## tetragonal La$_{3}$Ni$_{2}$B$_{2}$N$_{3}$ (space group I4/mmm)
r2SCAN results
principal EFG component V$_{zz}$ at the Ni site: 5.76 ×10²¹ V/m²
asymmetry parameter of the electric field gradient at Ni: 0.00
Ni NQCC (absolute value): 22.6 MHz
highest Ni NQR frequency: 11.3 MHz
principal EFG component V$_{zz}$ at the B site: -1.50 ×10²¹ V/m²
asymmetry parameter of the electric field gradient at B: 0.00

## tetragonal ScPd$_{2}$Sb (space group I4/mmm)
r2SCAN results
absorption cross section per unit volume of a small sphere in water from 400 to 700 nm: 15 μm²/μm³
absorption cross section per unit volume of a small sphere in water from 700 to 1350 nm: 3.4 μm²/μm³

## trigonal Cs$_{3}$KMn$_{2}$Br$_{8}$ (space group P-3m1)
r2SCAN+U+rVV10 results
Br 4p orbital occupancy per atom: 5.7
DOS-weighted average of E − E$_{VBM}$ over occupied Br 4p states: -1.40 eV

## triclinic C$_{11}$H$_{12}$BrClN$_{2}$O$_{2}$ (space group P-1)
r2SCAN+rVV10 results
density of states effective mass for electrons: 5.1 m_0
effective conduction band density of states (300 K): 2.9e+20 cm^-3
energy distance from the lowest conduction band to the next: 0.12 eV
valence-band hole effective mass: 5.0 m_0
hole DOS effective mass: 6.0 m_0
N$_{V}$ (300 K): 3.7e+20 cm^-3

## cubic YAl$_{2}$ (space group Fd-3m)
r2SCAN results
reflectivity at 450 nm: 56 %
reflectivity at 550 nm: 66 %
reflectivity at 633 nm: 62 %
reflectivity at 650 nm: 61 %

## Chevrel phase CdMo$_{6}$S$_{8}$
r2SCAN results
ρλ along the worst axis: 34.5 ×10⁻¹⁶ Ω m²

## rhombohedral NiRhO$_{2}$ (space group R-3m)
r2SCAN+U results
reflectivity at 450 nm: 36 %
reflectivity at 550 nm: 56 %
reflectivity at 633 nm: 67 %
reflectivity at 650 nm: 69 %

## hexagonal BaSrAsH (space group P6$_{3}$mc)
r2SCAN+rVV10 results
effective mass of electrons: 1.80 m_0

## monoclinic Na$_{3}$Bi$_{2}$NpSe$_{6}$ (space group C2/m)
r2SCAN+rVV10 results
absolute value of the spin moment μ$_{S}$ at the Np site (SOC included): 3.58 Bohr magnetons

## tetragonal Ca$_{3}$MgZn$_{4}$ (space group P4/mmm)
r2SCAN results
reflectivity at 450 nm: 65 %
reflectivity at 550 nm: 60 %
reflectivity at 633 nm: 66 %
reflectivity at 650 nm: 66 %

## rhombohedral SrCeP$_{2}$ (space group R-3m)
r2SCAN+rVV10 results
mean Bader charge on strontium atoms: 1.43 e
mean Bader charge on cerium atoms: 1.73 e
mean Bader charge on phosphorus atoms: -1.58 e

## cubic MgHfPtGa (space group F-43m)
r2SCAN results
shortest Hf–Pt distance: 2.82 Å
shortest Mg–Ga distance: 2.82 Å
shortest Mg–Pt distance: 2.82 Å

## orthorhombic Ni$_{2}$Ir (space group Immm)
r2SCAN results
atomic volume: 12.0 Å³/atom

## tetragonal ZrNbPd$_{14}$ (space group P4/mmm)
r2SCAN results
Nb NQCC (absolute value): 20.2 MHz
highest Nb NQR frequency: 3.37 MHz

## orthorhombic Y$_{3}$RhIr$_{2}$ZnIn$_{2}$ (space group Amm2)
r2SCAN results
Zn 3d orbital occupancy per atom: 9.9
centre of gravity of the occupied Zn 3d states with respect to the Fermi energy: -7.11 eV
In 5s orbital occupancy per atom: 1.2
centre of gravity of the occupied In 5s states with respect to the Fermi energy: -6.16 eV
In 5p orbital occupancy per atom: 2.1
centre of gravity of the occupied In 5p states with respect to the Fermi energy: -2.96 eV

## trigonal Mn$_{3}$Si$_{2}$Se$_{6}$ (space group P-31c)
r2SCAN results
net spin moment: 0.45 μB/atom